DFT results

Q: What does r2SCAN give for La2ScZrPt2 (Ibam)?
A: The interband ε2 (3 eV) is 9.0 and the interband ε2 (5 eV) is 10.

Q: What does r2SCAN give for Nb3Ir2Pt (P4/mmm)?
A: The interband ε2 (0.5 eV) is 40, the interband ε2 (0.75 eV) is 23, the interband ε2 (1 eV) is 22, the interband ε2 (1.25 eV) is 25, the interband ε2 (1.5 eV) is 24 and the interband ε2 (2 eV) is 29.